Q: What does r2SCAN+rVV10 give for Rb4Al2S5 in No. 33?
A: The rigidity modulus is 12.2 GPa, the Young's modulus (Y) is 31.7 GPa, the transverse contraction ratio is 0.30, the mass density is 2.94 g/cm3, the hydrostatic bulk modulus is 26.1 GPa and the universal anisotropic index is 0.18.

Task: estimate the DFT (r2SCAN) result for Ca2Rh4InAs3 in P-4m2.
Answer: optical absorption per unit volume of a small spherical particle in water between 400 and 700 nm 24 μm²/μm³ and optical absorption per unit volume of a small spherical particle in water between 700 and 1350 nm 5.6 μm²/μm³